Simulation summary

## trigonal RhC6N6H3 (P-31m, No. 162), -2.4% biaxial strain in the (0001) plane
DFT-PBEsol results
remark: doubtful
direction-averaged hole mass m_h (harmonic mean): 2.691 m_0

## monoclinic CsNa2TaSe3O (Cm, No. 8)
DFT-r2SCAN results
direction-averaged hole mass m_h (harmonic mean): 1.206 m_0